DFT results

1. Tb3ZnTl2 (space group P-3m1): a learned potential, Reuss's bound at 300 K, on a structure that the potential relaxed and DFT didn't MLIP-predicted bulk modulus (Reuss average) at room temperature 65.8 GPa
2. double perovskite barium samarium tantalate (space group I4/m, no. 87): r2SCAN (remark: without LO-TO splitting) highest-frequency Γ mode without LO–TO splitting 808 1/cm
3. Na2GeSeCl2 (space group Pmn2_1, no. 31): r2SCAN ion-clamped dielectric constant (r²SCAN) 8.37
4. Li5Cu2Si2 (lithium copper silicide) (space group P-3m1, no. 164): r²SCAN+rVV10 minimum principal-axis plasma energy ħω_p,min 1.47 eV, solar absorptivity of a planar surface 43 %, plasmonic quality factor −ε_1/ε_2 at 633 nm 0.39, R(633 nm) 63 %
5. Y2MgZnPb2 intermetallic (space group Immm, no. 71), non-spin-polarized: r2SCAN V/N 25.3 Å^3/atom
6. TiCrC2 (titanium chromium carbide) (space group R-3m, no. 166): r2SCAN largest local moment 1.77 μB, μ_0M_s 0.55 T, Fermi-level spin polarization magnitude 70 %, FM stabilisation energy against the most favourable competing order 10 meV per magnetic atom
7. Na2CdO2 (sodium cadmium oxide) (space group I4/mmm, no. 139), carriers: electrons: a thermal average over PBEsol's bands (fitted to HSE06's) conduction-band conductivity mass m*_σ based on HSE06 band energies 0.561 m₀
8. HfZrSe2S4 (space group Pm, no. 6): r²SCAN+D4 V/N 21.8 Å^3/atom
9. Ta2FeH2 (tantalum iron hydride) (space group I4/mmm, no. 139): r2SCAN V/N 10.5 Å^3/atom
10. BaGeP2S6 (space group P2_1, no. 4): r2SCAN high-frequency dielectric constant ε_∞ 5.41
11. caesium oxide (Cs2O) (space group P-3m1, no. 164): r²SCAN+rVV10 magnetic moment 0.00 μB/atom
12. HfSb2S5 (space group C2/m): r²SCAN+rVV10 magnetic moment 0.00 μB/atom
13. Rb6HgSe4 (space group P63mc): r²SCAN+rVV10 minimum optical phonon frequency at q = 0 36 1/cm, maximum phonon frequency ω_max at Γ (with NAC) 162 1/cm, average polar-mode frequency ⟨ω⟩ 96 1/cm
14. BaSi6 (space group Cmcm): r2SCAN ΔE_f -0.09 eV/atom
15. Na2MgSiS4 (space group C2, no. 5): HSE06 computed band gap 4.50 eV
16. LiNiSb (lithium nickel antimonide) (space group R-3m, no. 166), wavelength: 633, thickness: 10: PBEsol C* value in CIELAB colour space 12, solar absorptivity of a planar surface 40 %, visible light transmittance of a film 10 nm thick 44 %, photon-energy span of the hyperbolic band 0.00 eV, difference in %R between polarizations (λ = 633 nm) 19 points, mean absorption cross section per unit volume of a small sphere in water at wavelengths from 400 to 700 nm 30.6 μm² per μm³
17. NaPdTl2 intermetallic (space group P4/mmm, no. 123): r2SCAN ΔE_f -0.20 eV/atom
18. LaCd2SbO6 (space group P2_1, no. 4): r2SCAN mass per unit volume 7.21 g/cm^3, energy relative to the most stable decomposition products 18 meV per atom, energy of cohesion 4.64 eV/atom
19. cesium yttrium pyrophosphate (CsYP2O7) (space group P2_1/c, no. 14): HSE06 computed minimum vertical gap between the valence and conduction bands 6.97 eV
20. barium nitride hydride (Ba2NH) (space group P6_3/mmc, no. 194): r²SCAN+rVV10 ΔE_f -0.73 eV/atom
21. Ti2FeOs (space group Fm-3m): r2SCAN ΔE_f -0.51 eV/atom
22. NiBi6Br (space group C2/m), no spin: r²SCAN+rVV10 mass per unit volume 9.10 g/cm^3, energy of cohesion 2.80 eV/atom, density of states at the Fermi energy 0.274 per eV per atom
23. BaSrZn intermetallic (space group I4mm, no. 107): PBE ΔE_f -0.14 eV/atom
24. Lu2Cu2SeS3 (space group P3m1, no. 156): r2SCAN hole DOS mass 1.053 m₀, splitting between the top two valence bands at the VBM 0.00 eV